DFT results

Al1 Ge1 Sr1 [P-6m2]; r2SCAN; electric field gradient (EFG) Vzz at strontium nuclei: 1.59 ×10²¹ V/m²; EFG asymmetry parameter η at the Sr site: 0.00; absolute value of the nuclear quadrupole coupling constant of strontium: 11.7 MHz; highest Sr NQR frequency: 1.95 MHz; electric field gradient (EFG) Vzz at aluminum nuclei: 0.14 ×10²¹ V/m²; EFG asymmetry parameter η at the Al site: 0.00